Simulation summary

1. ordered InBr0.25Cl0.75 (space group Cm): PBEsol enthalpy of formation -0.79 eV per atom